Simulation summary

| Crystal | Symmetry | Case | Theory | Remark | Ballistic Landauer conductance per unit width at μ − EF = -0.2 eV [G₀/nm] | Ballistic Landauer conductance per unit width at μ − EF = -0.1 eV [G₀/nm] | Ballistic Landauer conductance per unit width at μ − EF = +0.1 eV [G₀/nm] | Ballistic Landauer conductance per unit width at μ − EF = +0.2 eV [G₀/nm] |
|---|---|---|---|---|---|---|---|---|
| NbP (niobium phosphide) | #109 | self-supporting film (orientation (100), thickness 1.84 nm), 11-atomic-layer film with current flowing along [010] at 300 K | PBEsol on rescaled r2SCAN geometries | not checked against measurements; functionals differ widely on its moments; very sensitive to the Fermi level | 8.00 | 6.72 | 4.90 | 4.99 |